Simulation summary

compound	symmetry	functional	E_f [eV per atom]
ordered Hg0.5Zn0.5Se0.25S0.75	C2	r2SCAN meta-GGA	-0.6